Crystal & Space group & Case & Theory & Remark & Result \\
\hline
cubic Y$_2$O$_3$ & #206 & pair made of a substitutional Ge impurity at the Y site and a substitutional Si impurity at the Y site, in its lowest form at each charge & DD-r2SCAN & not checked against measurements & algebraically smallest eigenvalue of P$_{ij}$, the elastic dipole tensor, in the -2 charge state with E$_F$ at the valence-band edge (positive if the crystal expands) -3.2 eV; P$_2$ (principal elastic dipole components ordered P$_1$ ≤ P$_2$ ≤ P$_3$, positive = expansive), q = -2, E$_F$ = E$_{VBM}$ 0.6 eV; P$_{max}$(q = -2, E$_F$ = E$_{VBM}$), largest eigenvalue of the elastic dipole tensor (positive = expansion) 14.5 eV \\
wurtzite GaN & - & pair made of a substitutional As impurity at the N site and a substitutional Mg impurity at the Ga site, in its lowest form at each charge & HSE06 & not checked against measurements & P$_{min}$ (q = 0), lowest principal value of the elastic dipole tensor P$_{ij}$ (P > 0 for expansion) 14.5 eV; intermediate eigenvalue of the elastic dipole tensor in charge state 0 (positive for lattice expansion) 27.3 eV; P$_1$ in the 0 charge state (elastic dipole principal values ordered P$_1$ ≥ P$_2$ ≥ P$_3$, positive for dilatation of the crystal) 27.3 eV \\
A-La$_2$O$_3$ & - & pair made of a substitutional S impurity at the O site and an O vacancy, in the lowest form on its migration path & PBEsol & not checked against measurements & algebraically smallest eigenvalue of P$_{ij}$, the elastic dipole tensor, in the +2 charge state with E$_F$ at the valence-band edge (positive if the crystal expands) 12.9 eV; P$_2$ (principal elastic dipole components ordered P$_1$ ≤ P$_2$ ≤ P$_3$, positive = expansive), q = +2, E$_F$ = E$_{VBM}$ 15.4 eV; P$_{max}$(q = +2, E$_F$ = E$_{VBM}$), largest eigenvalue of the elastic dipole tensor (positive = expansion) 16.6 eV \\
4H-SiC & P63mc & C on Si's site next to C on Si's site, in its lowest form at each charge & DD-r2SCAN & the pair may not be bound; not checked against measurements & P$_{min}$ (q = 0), lowest principal value of the elastic dipole tensor P$_{ij}$ (P > 0 for expansion) -29.5 eV; intermediate eigenvalue of the elastic dipole tensor in charge state 0 (positive for lattice expansion) -28.1 eV; P$_1$ in the 0 charge state (elastic dipole principal values ordered P$_1$ ≥ P$_2$ ≥ P$_3$, positive for dilatation of the crystal) -27.2 eV \\